LDA gives tetragonal TlAlPo$_2$ (I4/mcm, #140) (under biaxial strain of +4.5% in the (001) plane) a calculated energy gap of 0.00 eV. r²SCAN+D3(BJ) gives orthorhombic VClBr$_3$ (Pmn2$_1$, #31) (under 2 GPa pressure) an atomic volume of 27.8 Å³/atom. r²SCAN gives trigonal Al$_8$P$_4$As$_3$Sb (P3m1, #156) a calculated density of 3.182 g cm⁻³, a mean nearest-neighbour distance of 2.412 Å, a lattice constant a of 3.973 Å, a c lattice constant of 26.19 Å and an average distance from the Al site to its 4 nearest neighbors of 2.443 Å. HISS predicts that trigonal CsGeBiBr$_6$ (P312, #149) has a lowest optical phonon frequency at Γ (imaginary shown as negative) of -53.88 1/cm. PBEsol+DMFT predicts that tetragonal Ru$_2$Cu$_7$Al$_3$ (I$\bar{4}$m2, #119) has a highest long-lived on-site d-electron moment in the paramagnetic (PM) phase of 0.298 μB, a largest instantaneous d-shell magnetic moment of 1.451 μB and an effective mass enhancement of 1.220. HSE06+D3 gives rhombohedral COTe (R3m, #160) a calculated density of 2.850 g cm⁻³, a mean nearest-neighbour distance of 1.413 Å, a lattice constant a of 7.055 Å, a c lattice constant of 6.309 Å and an avg. 1NN shell distance (Te site) of 1.926 Å. HSE06 predicts that rhombohedral Zr$_2$Ti$_2$Ru$_3$N$_7$ (R3m, #160) (under biaxial strain of -1.5% in the (0001) plane) has an atomic volume of 10.0 Å³/atom. HSE06@PBE predicts that orthorhombic InGaSSe (Pmn2$_1$, #31) (under biaxial strain of +2% in the (001) plane) has a calculated minimum direct energy gap of 2.179 eV. r²SCAN gives orthorhombic Ta$_3$W$_{13}$ (Amm2, #38) (uniaxial [010] strain of -2%) an electronic density of states near the Fermi level (within about 0.4 eV) of 0.360 states/eV per atom, a ΔE vs. the undeformed cell of 6.937 meV per atom and a σ (uniaxial, tension positive) of -6.824 GPa. PET-OMAD-S (machine-learned potential) predicts that hexagonal Nb$_5$Al$_3$C (P6$_3$/mcm, #193) has a bulk elastic modulus of 146 GPa. TASK gives cubic Sr$_2$UNiO$_6$ (Fm$\bar{3}$m, #225) a largest local magnetic moment (spin contribution) of 1.607 μB. PBEsol+DMFT gives orthorhombic triiron boride (Fe$_3$B) (Pnma, #62) a highest long-lived on-site d-electron moment in the paramagnetic (PM) phase of 1.250 μB, a largest instantaneous d-shell magnetic moment of 2.103 μB and an effective mass enhancement of 2.364.